crystal & symmetry & method & result \\
\hline
Eu3WO6(BO3) & P63 & r2SCAN & C11 197 GPa; C12 76.7 GPa; C13 31.0 GPa; C33 150 GPa; C44 40.9 GPa \\
tetragonal Ta2Nb5Al & I4/mmm & r2SCAN & C11 251 GPa; C12 134 GPa; C13 141 GPa; C33 222 GPa; C44 45.2 GPa; C66 36.4 GPa \\
orthorhombic La5NiTe2 & Pbam & r²SCAN+rVV10 & C11 56.8 GPa; C12 30.1 GPa; C13 44.0 GPa; C22 84.4 GPa; C23 46.3 GPa; C33 78.7 GPa \\
monoclinic C14H10ClN3S2 & P2_1 & r²SCAN+rVV10 & C11 17.0 GPa; C12 12.6 GPa; C13 9.4 GPa; C22 14.6 GPa; C23 9.1 GPa; C33 44.0 GPa \\